{"formula": "Fe4PdPtB4", "sg": "P4/m, #83", "xc": "SevenNet-l3i5 (machine-learned potential)", "mean atomic volume [Å^3/atom]": 10}
{"formula": "Zn2InAl3O8", "sg": "R-3m, #166", "xc": "HISS", "calculated largest energy gap near the Fermi level [eV]": 5.651, "calculated energy gap between occupied and unoccupied states [eV]": 5.651}